Computed values

With PBE+D3, we obtain for orthorhombic SnSiO4 (Cmmm) (+0.8% uniaxial strain along [100]) a volume of 10.3 Å³ per atom.